First-principles data

amorphous SiO2 with 4.1 OH per nm², C atom (in C4H12N, which has no bond to the surface; bonded to 2 H, N and C; one of 2 alike) of reacted HNEt2 (turned into C4H12N (with H from the slab, with no bond to the surface)), coverage 0.69 per nm²
functional: PBEsol ΔSCF on r2SCAN+rVV10 geometries
remark: not checked against measurements; one small patch, and a learned potential made the glass; the surface is metastable, as it has a lower form; other products may be lower
core-level C 1s binding-energy shift (relative to C bonded to 2 H, N and C in gaseous HNEt2): 0.89 eV

bare Ru(0001), C atom (bonded to F and 2 C, and to Ru of the surface; C-F 1.41 Å, C-C 1.44 to 1.47 Å, C-surface Ru 2.14 Å) of intact adsorbed hexafluorobutadiene, coverage 0.99 per nm²
functional: r2SCAN ΔSCF on r2SCAN+rVV10 geometries
remark: not checked against measurements
core-level C 1s binding-energy shift (relative to C bonded to 2 C and F in gaseous C4F6, after adding the adsorbate-free surface's work function): -2.99 eV
initial-state part of the C 1s shift (relative to C bonded to 2 C and F in gaseous C4F6, after adding the adsorbate-free surface's work function): 0.42 eV
final-state (screening) part of the C 1s shift (relative to C bonded to 2 C and F in gaseous C4F6, after adding the adsorbate-free surface's work function): -3.41 eV